We ran optB88-vdW//r²SCAN+rVV10 on MoCl5 adsorbed on a full inhibitor layer of ethanol (bound by EtOH + OH* → C2H5O* + H2O; 3.4 per nm²), less one molecule per cell, on a-SiO2 (4.1 OH/nm²) (1.45 nm² of surface per supercell) (remark: not checked against measurements; one patch of a glass that a learned potential made; the slab has a lower form) and found that its molecular adsorption energy (negative if bound) is -1.16 eV.

When MoCl5 adsorbed on a full inhibitor layer of acetic acid (bound by AcOH → C2H3O2* + ½ H2; 7.6 per nm²), less one molecule per cell, on bare Ru(0001) surface (1.57 nm² of surface per supercell) is calculated with optB88-vdW//r²SCAN+rVV10 (remark: not checked against measurements; the adsorbed precursor is ionized, so this holds only at about one per cell), the molecular adsorption energy (negative if bound) is -1.73 eV.

We ran rev-vdW-DF2//r²SCAN+rVV10 on RuO4 adsorbed on a full inhibitor layer of butyltrihydroxysilane (bound by Si(nBu)(OH)3 + NH2* → SiC4H11O3* + NH3; 3.4 per nm²) on a-Si3N4 with an areal density of 4.3 per nm² for NH2 and 4.3 per nm² for NH (1.16 nm² of surface per supercell) (remark: not checked against measurements; one patch of a glass that a learned potential made; the slab has a lower form) and found that its molecular adsorption energy (negative if bound) is -0.32 eV.

When butanoic acid adsorbed on a-HfO2 (6.7 OH/nm²) (1.19 nm² of surface per supercell) is calculated with optB88-vdW//r²SCAN+rVV10 (remark: not checked against measurements; one patch of a glass that a learned potential made), the molecular adsorption energy (negative if bound) is -1.56 eV.

When bis(tert-butylimido)bis(dimethylamido)molybdenum adsorbed on a full inhibitor layer of butanal (bound by butanal → C4H7O* + ½ H2; 4.0 per nm²) on bare W(110) (1.48 nm² cell) is calculated with r²SCAN+rVV10 (remark: not checked against measurements), the molecular adsorption energy (negative if bound) is -0.73 eV.

We ran optB88-vdW//r²SCAN+rVV10 on Mo(CO)6 adsorbed on a full inhibitor layer of pyrrole (bound by pyrrole → C4H4N* + ½ H2; 4.6 per nm²) on bare Mo(110) surface (1.54 nm² of surface per supercell) (remark: not checked against measurements) and found that its molecular adsorption energy (negative if bound) is -0.70 eV.

When bis(cyclopentadienyl)dihydridomolybdenum adsorbed on TiN(111) covered by a complete O layer continuing the N sublattice, with H on one third of the O atoms (0.93 nm² of surface per supercell) is calculated with RPBE//r²SCAN+rVV10 (remark: not checked against measurements), the molecular adsorption energy (negative if bound) is 0.06 eV.

When TiCl4 adsorbed on a-Al2O3 (7.2 OH/nm²) (1.11 nm² of surface per supercell) is calculated with rev-vdW-DF2//r²SCAN+rVV10 (remark: not checked against measurements; one patch of a glass that a learned potential made; the slab has a lower form), the molecular adsorption energy (negative if bound) is -1.27 eV.

When (cyclopentadienyl)tris(dimethylamido)hafnium adsorbed on a full inhibitor layer of ethanol (bound by EtOH → C2H5O* + ½ H2; 4.7 per nm²) on bare Cu(111) surface (1.48 nm² of surface per supercell) is calculated with optB88-vdW//r²SCAN+rVV10 (remark: not checked against measurements), the molecular adsorption energy (negative if bound) is -0.78 eV.